Computed values

free-standing (100) slab of polar orthorhombic (Pca21) HfO2 with 8 cation layers, bare slab, in-plane cell relaxed, areas taken before relaxation, polar axis [001] by one-shot HSE06 on r2SCAN+rVV10 orbitals and geometries (remark: not checked against measurements; the k-mesh can miss a band edge) => electron affinity (from the bulk band edge, mean of both faces) 2.77 eV
a free-standing (111) film of 3 cation layers cut from monoclinic (P21/c) ZrO2, in-plane lattice relaxed, with areas as cut, bare by HSE06 on r2SCAN+rVV10 geometries (remark: not checked against measurements; the k-mesh can miss a band edge) => electron affinity (from the bulk band edge, mean of both faces) 2.71 eV
substrate-free Hf0.5Zr0.5O2 film 2 cation layers thick, cut parallel to the (-111) plane of the monoclinic P21/c crystal, alternating Hf and Zr planes, 4 O per surface per 44 Å² cell replaced by 2 F each by r2SCAN+rVV10 (remark: not checked against measurements; it may have no barrier to the lower form; only metastable; the k-mesh can miss a band edge) => electron affinity (from the bulk band edge, face with the higher vacuum level) 5.95 eV, electron affinity (from the bulk band edge, face with the lower vacuum level) 5.41 eV
a free-standing (001) film of 4 cation layers cut from anatase (I41/amd) TiO2, bare by HSE06 on r2SCAN+rVV10 geometries (remark: not checked against measurements; the k-mesh can miss a band edge) => electron affinity (from the bulk band edge, mean of both faces) 4.27 eV